Crystal, Space group, Case, Theory, Remark, Result
solid Fe(C14H14O2) (C14H14O2 has SMILES c1cc2[c-](c1)COCc1ccc[c-]1COC2), -, "molecular crystal, space group P21/c, 8 formula units per primitive cell", rev-vdW-DF2, this method missed its lab check on differences between like compounds; this functional's sublimation energies depend on the pseudopotentials, static sublimation energy (no vibrations) 110.7 kJ/mol; sublimation enthalpy at 298 K (estimated as the static energy minus 2RT) 105.8 kJ/mol; energy to separate the crystal into unrelaxed molecules 112.6 kJ/mol; energy change of a free molecule on relaxing from its shape in the crystal -1.9 kJ/mol
amorphous In-Zn-O with In:Zn = 1:2, -, "Zn atom (bonded to 4 O; 2.42 Å from the defect) at interstitial H (charge -1; as H on metal; nearest metals Zn at 1.6 Å, In at 2.2 Å, Zn at 2.4 Å, In at 3.1 Å and Zn at 3.1 Å)", DFT-r2SCAN, "not checked against measurements; a learned potential made the glass; usually not the lowest form at this charge; without the cell's charged background, about 0.2 eV higher per unit of positive charge; with the core hole its sign may differ", initial-state Zn 1s binding-energy shift (relative to its element's mean in the defect-free film) 0.12 eV; initial-state Zn 1s binding-energy shift (relative to the same atom without the defect) 0.10 eV
aqueous cleavage of the Si-Sb bond of SiF3-SbH2 (a cluster model of antimony-doped silicon) by F⁻, -, "3 further explicit waters, etchant at 1 mol/L, associative path", ωB97M-V/SMD//B3LYP-D4, "this method missed its lab check; no saddle was found, so a constrained structure stands in for it", electronic energy of the first transition state relative to the separated reactants (Si-F forms) -25.2 kJ/mol
GaSb (gallium antimonide), -, "pair made of a hydrogen interstitial and gallium-site beryllium, charge 0, C3v symmetry, atom: the defect's H, with 1 Be and 1 Sb as neighbours", DFT-r2SCAN, "nearly free or unstable along this axis, and far from harmonic", "on-site force constant (middle axis, with all other atoms held) 0.22 eV/Å²; on-site force constant (softest axis, with all other atoms held) 0.21 eV/Å²"
H_i near the interfaces of HfO2 with a SiO2 interlayer on Si(001), -, "4.8 Å into the amorphous HfO2 from interface 2, the first interface of SiO2 with HfO2, bonded to 1 O at charge +1, bonded to 3 Hf at charge -1", DFT-HSE06, "one site in one model; the H stays a proton, with its electrons on the stack's own atoms; this method missed its lab check", isotropic Hf-177 hyperfine coupling of the atom with the most spin (charge state 0) 260.7 MHz
the reaction WOF4* + Si(CH3)3* → WOF3* + SiF(CH3)3* on W(110), -, -, rev-vdW-DF2, this method puts whole depositions too far uphill, reaction energy (each species adsorbed separately) -0.27 eV
amorphous In-Ga-Zn-O (In:Ga:Zn = 2:1:1), -, "O atom (of a hydroxyl; neighbours Ga at 1.91 Å (which has 5 O), Zn at 2.15 Å (4 O); H at 0.977 Å; 0.98 Å from the defect) at interstitial H (charge -1; as a hydroxyl; nearest metals Ga at 2.4 Å, In at 2.5 Å, Ga at 2.7 Å, Zn at 2.7 Å and In at 2.7 Å)", r2SCAN ΔSCF, "a learned potential made the glass; metals trap two of the electrons, and in HSE06 such forms are almost never as stable as charge +1; includes a lasting rearrangement of the glass; without the cell's charged background, about 0.2 eV higher per unit of positive charge", core-level O 1s binding-energy shift (relative to its element's mean in the defect-free film) 0.61 eV
GaN (gallium nitride), -, "pair made of gallium-site scandium and gallium-site calcium, charge +1, spin 1, about Cs symmetry, nucleus: Ca with 5 N at 2.20 to 2.92 Å, part of the defect, 2.25 Å from the atom with the most spin", DFT-HSE06, the isotropic part lacks core polarization, isotropic ⁴³Ca hyperfine coupling a -18.9 MHz; axial ⁴³Ca hyperfine coupling b (A∥ = a + 2b) -3.06 MHz
AlGaSe3 quintuple layer of α-In2Se3 type (Se-Ga-Se-Al-Se from the top), -, "the polar form is the one with its fourfold metal below, in the reversed form with its fourfold metal above, on the polar form's lattice", DFT-PBEsol, not checked against measurements, valence band maximum relative to the vacuum above -4.863 eV; conduction band minimum relative to the vacuum above -3.697 eV
zinc-blende GaP, F-43m, "Mg on Ga's site next to O on P's site, charge -2, Cs symmetry, local vibrational mode: the highest of 4", DFT-r2SCAN, -, "harmonic wavenumber 564 cm-1; harmonic wavenumber (64-site cell, one k-point) 561 cm-1; harmonic wavenumber (¹⁸O in place of ¹⁶O at the defect's O) 536 cm-1"
the reaction N2* → 2 N* on Si-terminated NbSi2(10-12) precovered with 15.6 Si per nm², -, 1.53 nm² cell, r2SCAN+rVV10//rev-vdW-DF2, "the same calculation in rev-vdW-DF2 missed its lab check on clean surfaces' barriers; the layer has a lower arrangement that the search missed; the barrier may be far too high, as the path may not begin at the reactant's lowest pose; the layer is metastable; it binds differently on the clean surface", "energy of the transition state less that on the clean surface, both relative to the gas 0.29 eV"
monoclinic HfO2, P21/c, "Ca on Hf's site next to interstitial H, net spin 1 μB at charge +2 and 0 μB at charge +1", HISS, the same atoms are lower as another defect; the host also self-traps holes; such values missed their lab check, vertical photoionization energy (hole release from charge +2) 2.25 eV
orthorhombic Hf0.5Zr0.5O2(100) film on an amorphous SiO2 substrate, -, "O atom (bonded to 1 H at 0.98 Å, 1 Si at 1.67 Å and 1 Hf at 2.35 Å; bonded to the added H; 0.5 Å into the amorphous SiO2 from the interface) at an O vacancy with added 2 H (charge +4; 0.7 Å into the amorphous SiO2 from the interface) in a stack", PBEsol ΔSCF on HSE06 geometries, atoms' shifts narrowly missed their lab check; one small model of the interface; the alloy is an ordered stand-in; the passivant doesn't stay bonded at the defect; includes this model's interface dipole, core-level O 1s binding-energy shift (relative to the mean line inside the orthorhombic Hf0.5Zr0.5O2 without the defect) 3.44 eV; initial-state part of the O 1s shift (relative to the mean line inside the orthorhombic Hf0.5Zr0.5O2 without the defect) 2.14 eV; final-state (screening) part of the O 1s shift (relative to the mean line inside the orthorhombic Hf0.5Zr0.5O2 without the defect) 1.30 eV
"bare (100) face of diamond, reconstructed 2×1 with symmetric dimers", -, "C atom (in C5H7O2; bonded to 2 O and 2 C) of reacted acetylacetone (enol) (split into C5H7O2 (on C) and H (on C)), coverage 0.99 per nm²", r2SCAN ΔSCF on r2SCAN+rVV10 geometries, other products may be lower, "core-level C 1s binding energy (from the vacuum level of the adsorbate-free surface, calibrated to one measured line) 293.16 eV; core-level C 1s binding-energy shift (relative to the substrate's own line) 2.20 eV; initial-state part of the C 1s shift (relative to the substrate's own line) 1.48 eV; final-state (screening) part of the C 1s shift (relative to the substrate's own line) 0.72 eV"
TiAl3, I4/mmm, "Mo migration by the vacancy mechanism, starting from Mo on Al's site and a vacancy of Al, whose lowest pair has Mo moved to Ti's site, rich limits set by the pure elements or spontaneous vacancies, ignoring other compounds", DFT-r2SCAN, "this method missed its lab check; a lower, disordered structure isn't counted; an upper bound; diffusion in real samples may be far faster", activation energy of diffusion with equilibrium vacancies (Ti-rich) 3.03 eV; activation energy of diffusion with equilibrium vacancies (Al-rich) 3.61 eV
amorphous In-Ga oxide (In:Ga = 1:5), -, "Ga atom (bonded to 5 O; 2.71 Å from the defect) at interstitial H (charge -1; as a hydroxyl; nearest metals Ga at 2.6 Å, Ga at 2.6 Å, Ga at 2.7 Å, Ga at 2.8 Å and Ga at 3.0 Å)", LAK on r2SCAN geometries, "such values missed their lab check; a learned potential made the glass; metals trap two of the electrons, and in HSE06 such forms are almost never as stable as charge +1; includes a lasting rearrangement of the glass", quadrupole coupling C_Q of ⁷¹Ga -15.7 MHz
rhombohedral antimony telluride, "R-3m, rhombohedral", antimony-site nickel, DFT-HSE06, -, "distance from the Ni atom to its nearest neighbour, Te (charge -1) 2.73 Å; displacement of the Ni atom from the lattice site (charge -1) 0.22 Å; distance from the Ni atom to its nearest neighbour, Te (charge -2) 2.67 Å; displacement of the Ni atom from the lattice site (charge -2) 0.18 Å"
single In interstitial in densified amorphous SiO2, -, "charge +2, Fermi level at mid-gap, mean over cells' lowest sites", PBEsol on r2SCAN geometries, not checked against measurements; the glass is a bond-switching model, solution energy (against bulk In) 3.36 eV; solution energy (against a free In atom) 0.64 eV
a shorted capacitor of polar (Pca21) ZrO2 (001) between W(110) electrodes, -, "8 cation planes thick, bcc W strained to fit the film, abrupt single-domain model, polarization counted from cubic fluorite, with 1 O added for each outermost cation at its top interface, polarized toward the top interface", LDA on r2SCAN+rVV10 geometries, the same calculation in HSE06 missed its lab check, electron barrier (interface that the polarization points away from) 1.24 eV; electron barrier (interface that the polarization points toward) 1.05 eV; hole barrier (interface that the polarization points away from) 2.56 eV; hole barrier (interface that the polarization points toward) 2.75 eV
HfN, Fm-3m, "Be migration by the vacancy mechanism, on Hf's site, paired with a vacancy of Hf", DFT-r2SCAN, this method missed its lab check, activation energy of diffusion at a fixed vacancy concentration 3.20 eV
amorphous In-Ga-Zn-O (In:Ga:Zn = 1:1:4), -, "O atom (bonded to 1 In and 2 Zn; to 1 In and 3 Zn without the defect; 1.87 Å from the defect) at an O vacancy (charge +2; the missing O was bonded to 1 In and 3 Zn; nearest metals Zn at 1.8 Å, Zn at 2.0 Å, Zn at 2.2 Å, In at 2.4 Å and Ga at 3.5 Å)", DFT-r2SCAN, "not checked against measurements; a learned potential made the glass; without the cell's charged background, about 0.2 eV higher per unit of positive charge; with the core hole its sign may differ", initial-state O 1s binding-energy shift (relative to its element's mean in the defect-free film) 0.60 eV; initial-state O 1s binding-energy shift (relative to the same atom without the defect) 0.40 eV
amorphous Ga-Zn-O with Ga:Zn = 2:1, -, "O atom (bonded to 3 Ga; 3.00 Å from the defect) at an O vacancy (charge 0; the missing O was bonded to 2 Ga and 1 Zn; nearest metals Ga at 1.4 Å, Ga at 1.7 Å, Zn at 2.3 Å, Ga at 3.1 Å and Ga at 3.1 Å)", LAK on r2SCAN geometries, such values missed their lab check; a learned potential made the glass, quadrupole coupling C_Q of ¹⁷O 5.28 MHz
PtAl2, Fm-3m, Ca on Pt's site, RPBE on r2SCAN geometries, not checked against measurements, solution energy (against bulk Ca and bulk Pt) 3.71 eV
hydroxyl-covered monoclinic ZrO2(-111) with a bridging OH density of 4.5 × 10¹⁴ cm⁻², -, "surface Zr atom (bonded to 8 O; 1.9 Å below the adsorbate-free surface's top heavy atom) beside intact adsorbed CF3COOH, coverage 0.75 per nm²", r2SCAN ΔSCF on r2SCAN+rVV10 geometries, "its lab check passed, but had no case like this; its calibration, in a metal, may not carry over; at best metastable, as a reacted form is lower; a bond of the surface opens; less sure for a transition metal in a compound", "core-level Zr 3d5/2 binding energy (from the vacuum level of the adsorbate-free surface, calibrated to one measured line) 186.31 eV"
CoSi, P213, "B trapped at a vacancy of Co, B next to 3 Co and 4 Si", RPBE on rescaled r2SCAN geometries, not checked against measurements, "binding energy of interstitial B to the vacancy (positive if they attract, without zero-point energy) 0.40 eV; binding energy of interstitial B to the vacancy (positive if they attract, with zero-point energy from r2SCAN) 0.45 eV"
"(Be, Si) co-doped layered hexagonal GaN with 25% Be and 25% Si on the cation sites, layers held flat", -, "stress-free, one quasi-random Ga24Be12Si12N48 cell", r2SCAN+rVV10, -, effective coordination number of Ga 3.4; mean bond length of Ga 1.901 Å; effective coordination number of Be 3.1; mean bond length of Be 1.730 Å; effective coordination number of Si 3.6; mean bond length of Si 1.754 Å
amorphous In-Ga-Zn-O (In:Ga:Zn = 2:1:3), -, "O atom (of a hydroxyl; neighbours Zn at 2.00 Å (which has 4 O), In at 2.16 Å (6 O), In at 2.29 Å (5 O); H at 1.010 Å; 1.01 Å from the defect) at interstitial H (charge -1; as a hydroxyl; nearest metals Zn at 2.5 Å, Zn at 2.6 Å, Zn at 2.6 Å, Ga at 2.7 Å and In at 2.7 Å)", LAK ΔSCF on r2SCAN geometries, "a learned potential made the glass; it may ionize in a larger cell; metals trap two of the electrons, and in HSE06 such forms are almost never as stable as charge +1; without the cell's charged background, about 0.2 eV higher per unit of positive charge", core-level O 1s binding-energy shift (relative to its element's mean in the defect-free film) 0.41 eV
decomposition of surface-bound SiH2Br2 to surface-bound SiH2Br and Br on Si-terminated ZrSi2(021) (c < a < b), -, -, r2SCAN+rVV10//rev-vdW-DF2, not checked against measurements, reaction energy (each species adsorbed separately) -1.85 eV
reaction Ru(dmpd)2* + O* → Ru(CH3C(CH)CHC(CH2)CH3)(dmpd)* + OH* on Ru(0001) precovered with 5.0 O per nm², -, "1.59 nm² cell, dmpd: 2,4-dimethylpentadienyl", rev-vdW-DF2, this method missed its lab check on clean surfaces' barriers, activation barrier from the separately adsorbed reactants 1.15 eV
N on O's site near the interface of amorphous SiO2 on amorphous InGaZnO4, -, "2.5 Å into the amorphous InGaZnO4 from interface 1, at a site bonded to 1 Ga + 1 In + 1 Zn", HISS, one site in one model; a nearby site is lower; a lower state of another sort isn't counted; includes a wider rearrangement of the stack; not converged with the cell's size; the same calculation in HSE06 missed its lab check, effective correlation energy U (charge +2) 1.49 eV
CuBr bulk phase, F-43m, etch reaction CuBr(s) + Hhfac(g) → Cu(hfac)(g) + HBr(g), r2SCAN+rVV10, -, overall reaction energy per atom removed 2.71 eV
polar orthorhombic (Pca21) Hf0.5Zr0.5O2 with N on 3.12% of the anion sites and compensating vacancies on 1.56% of the O sites, -, "(111) film at -2% biaxial strain, one quasi-random Hf16Zr16O61N2 cell, uniform polarization reversal with oxygen crossing the cation planes, through Pbcm", HSE06 on r2SCAN+rVV10 geometries, -, calculated band gap (at the transition state) 4.14 eV